First-principles data

## CeAgCl<sub>6</sub> in C2/m, no. 12
r2SCAN+rVV10 shifted to the HSE06 gap results
real part of the refractive index at 589 nm with the electric field 26° off the a axis: 2.00
refractive index at 589 nm for light polarized along b: 2.35
refractive index at 37° from [001] at a wavelength of 589 nm: 2.36

## LiCr(PO<sub>4</sub>)(OH) in P-1, no. 2
r2SCAN+U shifted to the HSE06 gap results
refractive index at 589 nm in a direction 38° from the b axis: 1.76
refractive index at 8° from [001] at a wavelength of 589 nm: 1.76
real part of the refractive index at 589 nm with the electric field 49° off the a axis: 1.78

## KNa<sub>2</sub>Sn<sub>2</sub>Br<sub>7</sub> in Imm2, no. 44
r2SCAN+rVV10 shifted to the HSE06 gap results
refractive index along the a axis at 589 nm: 2.64
refractive index at 589 nm for light polarized along b: 2.34
n<sub>c</sub>(589 nm): 2.55

## Ag<sub>2</sub>BiAlS<sub>4</sub> in Pmn2<sub>1</sub>, no. 31
r2SCAN shifted to the HSE06 gap + spin-orbit coupling results
refractive index along the a axis at 589 nm: 3.95
refractive index at 589 nm for light polarized along b: 2.87
n<sub>c</sub>(589 nm): 3.19

## SrErF<sub>5</sub> in C2/c, no. 15
r2SCAN shifted to the HSE06 gap results
real part of the refractive index at 589 nm with the electric field 40° off the a axis: 1.51
refractive index at 43° from [001] at a wavelength of 589 nm: 1.53
refractive index at 589 nm for light polarized along b: 1.53

## Mg<sub>2</sub>ZnAsN in P4/mmm, no. 123
r2SCAN shifted to the HSE06 gap results
n(E ⊥ c) at 589 nm: 3.64
n<sub>c</sub>(589 nm): 3.50

## CaMoN2 in P63/mmc
r2SCAN shifted to the HSE06 gap results
n(E ⊥ c) at 589 nm: 4.63
n<sub>c</sub>(589 nm): 3.06

## InUCl<sub>4</sub> in C2/c, no. 15
r2SCAN+U shifted to the HSE06 gap results
refractive index at 36° from [001] at a wavelength of 589 nm: 1.95
refractive index at 589 nm for light polarized along b: 1.96
real part of the refractive index at 589 nm with the electric field 19° off the a axis: 2.00